With PBEsol ΔSCF on r²SCAN+rVV10 geometries, we obtain for a Br atom (bonded to Hf; one of 4 alike) of intact adsorbed HfBr4 on amorphous SiO$_{2}$ surface at a coverage of 4.1 Si-CH$_{3}$ groups per nm² (coverage 0.69 per nm²) (remark: its lab check passed, but had no case like this; one small patch, and a learned potential made the glass) a binding energy E$_{b}$ of the bromine 3d5/2 level with respect to the vacuum level of the surface without adsorbates (calibrated to one measured line) of 73.44 eV.